Mo9Se11 in P6_3/m, no. 176, (0001) face, outermost layer Se, subsurface 3 Mo, 3 Se and Mo3Se3 by r2SCAN -> outer atoms move out from slab middle (Se) -0.06 Å
Fe2O2(TeO3) in P2_1/c, no. 14, (100) face, outermost layer O, subsurface Te, from the bulk band edges by HSE06 -> ionization potential 6.86 eV
scheelite-type KTcO4, H interstitial defect (H_i) by HSE06 -> transition level above valence band (+1/0) 3.14 eV, transition level below conduction band (+1/0) 1.63 eV
Sr3RuO6 in R-3, no. 148, (11-20) face, outermost layer O (out of SrO2), subsurface 2 Sr, SrO2 and SrO2 by r2SCAN -> work function 3.56 eV
stannite-type Cu2HgSnTe4, (112) face, outermost layer Cu2HgSn, subsurface 2 Te by r2SCAN+rVV10 -> work function 4.38 eV
GaP, Ge migration by the vacancy mechanism, zinc-blende, on Ga's site, paired with a vacancy of Ga, charge -2 by r2SCAN (remark: this method missed its lab check) -> migration barrier (in all three dimensions) 2.31 eV
Ca5(BO3)3F in Cm, no. 8, (11-1) face, outermost layer Ca2OF, subsurface O, from the bulk band edges by HSE06 -> electron affinity -0.03 eV
BaIn2Se4 in Fddd, no. 70, (001) face, outermost layer half a plane of Ba, subsurface Se, from the bulk band edges by r2SCAN+rVV10 -> electron affinity 2.26 eV
ordered Hf0.5Ti0.5O2 in I-4m2, no. 119, vacancy on the O sublattice (V_O), site 4e at 0 0 0.21 by HSE06 (remark: further charges may be stable; By its imaginary polar vibration the perfect crystal would distort at 0 K, and these numbers are for the undistorted form) -> transition level above valence band (+2/+1) 3.50 eV, transition level below conduction band (+2/+1) 0.26 eV
NbBe2 in Fd-3m, no. 227, (110) face, outermost layer half a plane of Be, subsurface NbBe by r2SCAN -> tensile surface stress averaged over directions 2.6 N/m
TmOI in P4/nmm, no. 129, vacancy on the I sublattice (V_I) by HSE06 (remark: 4f levels left out) -> transition level above valence band (+1/0) 3.41 eV, transition level below conduction band (+1/0) 0.87 eV, transition level above valence band (0/-1) 3.98 eV, transition level below conduction band (0/-1) 0.29 eV
CsSnSe3 in P-1, self-trapped electron by r2SCAN+rVV10 (remark: no self-trapped carrier was found) -> trapping energy 0.00 eV
NpBe13 in Fm-3c, no. 226, (100) face, outermost layer half a plane of Np, subsurface 2 Be by r2SCAN -> surface energy 2.27 J/m²
K3Na2SnP3 in Cmce, no. 64, H interstitial defect (H_i), in the growth that favours it most by r2SCAN+rVV10 with HSE06 band edges (remark: further charges may be stable) -> formation energy with Fermi level at valence band top (charge +1) -0.06 eV, formation energy with Fermi level at valence band top (charge -1) 3.08 eV
ordered Mg0.25Hg0.75Te in P-43m, no. 215, La substitutional on Hg (La_Hg) by r2SCAN+rVV10 with HSE06 band edges -> transition level above valence band (+1/0) 0.76 eV, transition level below conduction band (+1/0) 0.00 eV
Sr2MnGe2O7 in P-421m, (100) surface, ending in O over Sr, from the bulk band edges by r2SCAN+U -> electron affinity 3.35 eV
Ag2VO(P2O7) in P2_1/c, no. 14, (011) face, outermost layer half a plane of O, subsurface half a plane of O and Ag2O by r2SCAN+U -> outer atoms move out from slab middle (O) -0.16 Å
Y2Zr3Zn2 in R3m, (01-12) surface, ending in Zr over Zr and Zn and, on the other side, ending in Y over Y and Zr by r2SCAN -> mean surface energy 1.63 J/m², mean tensile surface stress averaged over directions 1.3 N/m
Mn(OH)Cl in Pnma, (001) surface, ending in H over Cl, from the bulk band edges by HSE06 -> ionization potential 6.23 eV
La5N4F in Immm, no. 71, (013) face, outermost layer half a plane of F, subsurface La by r2SCAN -> tensile surface stress averaged over directions -0.6 N/m
Zr2V2C3 in C2/m, no. 12, (31-1) face, outermost layer V, subsurface Zr2C3 by r2SCAN -> outer atoms move out from slab middle (V) -0.25 Å
4M-YSeF, Eu substitutional on Y (Eu_Y), site 2e at 0.54 0.25 0.37 by r2SCAN with HSE06 band edges -> unpaired electrons (charge 0) 6, unpaired electrons (charge -1) 7
YCo2Al10 in Cmcm, no. 63, (001) face, outermost layer half a plane of Al, subsurface Al and Co2Al2 by r2SCAN -> work function 4.34 eV
Sr9In3O2 in P-3m1, no. 164, (10-10) face, outermost layer half a plane of Sr, subsurface Sr by r2SCAN -> surface energy 0.53 J/m²